DFT results

Q: What does r2SCAN give for the (110) surface plane of La2Ni2Au [#65] (d_slab = 11.3 Å)?
A: The surface energy is 1.18 J/m2.

Q: What does MS-PBEl give for the (10-10) surface plane of Pd6SnSb2 [#189] (d_slab = 19.3 Å) (remark: doubtful: it includes the strain energy of another functional's geometry)?
A: The surface energy is 1.03 J/m2.

Task: estimate the r2SCAN result for the (110) surface plane of ordered MgIn0.75Ga0.25 [#123] (d_slab = 4.5 Å).
Answer: surface energy 0.66 J/m2

Task: estimate the LAK result for the (010) surface plane of HfSn2GeO8 [#71] (d_slab = 10.0 Å) (remark: doubtful: it includes the strain energy of another functional's geometry).
Answer: surface energy 1.26 J/m2

Task: estimate the MACE-MPA-0 (machine-learned potential) result for the (11-20) surface of Ti4Co3Pd [R-3m] (4.2 Å film).
Answer: surface energy 1.59 J/m2

Q: What does HSE06 give for the (100) surface plane of TaFe2Pt [#119] (d_slab = 7.4 Å) (remark: doubtful: it includes the strain energy of another functional's geometry)?
A: The surface energy is 2.42 J/m2.

Q: What does r2SCAN+D3(BJ)-ATM give for the (010) surface plane of CaPdCd [#62] (d_slab = 8.6 Å)?
A: The surface energy is 1.08 J/m2.

Task: estimate the PBEsol result for the (100) surface plane of InGa3Al2As6 [#5] (d_slab = 18.2 Å).
Answer: surface energy 0.74 J/m2

Q: What does HSE06 give for the (110) surface plane of TiNb2Mo [#216] (d_slab = 9.1 Å) (remark: doubtful: it includes the strain energy of another functional's geometry)?
A: The surface energy is 2.21 J/m2.

Q: What does EAM (force field) give for the (110) surface of NiAg8 [I4/mmm] (6.0 Å film)?
A: The surface energy is 0.95 J/m2.

Q: What does MACE-MPA-0 (machine-learned potential) give for the (001) surface plane of BaAgI3 [#12] (d_slab = 5.1 Å)?
A: The surface energy is 0.05 J/m2.

Task: estimate the r2SCAN result for the (010) surface plane of ordered In0.2Ga0.8As [#8] (d_slab = 6.1 Å).
Answer: surface energy 0.71 J/m2

Task: estimate the MS0 result for the (100) surface of Y3Sn7 [Cmmm] (8.7 Å film) (remark: doubtful: it includes the strain energy of another functional's geometry).
Answer: surface energy 0.86 J/m2

Task: estimate the AM05 result for the (11-20) surface of Hg2Zn3Se3Te2 [R3m] (6.3 Å film) (remark: doubtful: it includes the strain energy of another functional's geometry).
Answer: surface energy 0.26 J/m2

Task: estimate the HSE03+SOC result for the (010) surface plane of TiPt2 [#71] (d_slab = 7.5 Å) (remark: doubtful: it includes the strain energy of another functional's geometry).
Answer: surface energy 2.72 J/m2

Q: What does HSE12 give for the (110) surface of Ca2AuBi [Fm-3m] (7.9 Å film) (remark: doubtful: it includes the strain energy of another functional's geometry)?
A: The surface energy is 0.59 J/m2.

Q: What does r2SCAN give for the (010) surface of K2BaCd2Te4 [C2/m] (4.6 Å film) (remark: doubtful: it includes the strain energy of another functional's geometry)?
A: The surface energy is 0.28 J/m2.

Task: estimate the HSE06 result for the (100) surface plane of Na3CoO2 [#136] (d_slab = 9.3 Å).
Answer: surface energy 0.50 J/m2

Q: What does PBEsol give for the (100) surface of WSi2C3 [Imm2] (9.1 Å film)?
A: The surface energy is 2.00 J/m2.

Q: What does PET-MAD-S 1.6 (machine-learned potential) give for the (110) surface plane of Li2CaBr4 [#12] (d_slab = 16.2 Å)?
A: The surface energy is 0.26 J/m2.

Task: estimate the PBEsol result for the (110) surface plane of Ti4MoNi [#123] (d_slab = 4.4 Å).
Answer: surface energy 2.06 J/m2

Task: estimate the r2SCAN result for the (100) surface of YCuAs2 [I4/mmm] (3.9 Å film).
Answer: surface energy 1.01 J/m2

Q: What does LDA give for the (110) surface of MgHfPtZn [F-43m] (6.8 Å film) (remark: doubtful: it includes the strain energy of another functional's geometry)?
A: The surface energy is 1.93 J/m2.

Task: estimate the HISS result for the (110) surface plane of Sc4Te4Se [#12] (d_slab = 15.1 Å) (remark: doubtful: it includes the strain energy of another functional's geometry).
Answer: surface energy 0.96 J/m2